Calculations on tricarbonyl(trimethylenemethane)ruthenium adsorbed on a full inhibitor layer of methanesulfonic acid (bound by MeSO3H + OH* → CH3SO3* + H2O; 3.4 per nm²), less one molecule per cell, on amorphous SiO$_{2}$ with 4.1 OH per 100 Å² of surface (1.45 nm² cell, gas at 10 Pa) with transition-state theory on optB88-vdW//r²SCAN+rVV10 (remark: not checked against measurements; one patch of a glass that a learned potential made; the slab has a lower form; with estimated vibrations) yield a log10 of the equilibrium fractional coverage by the intact molecule at 250 °C, ignoring reactions of -4.3.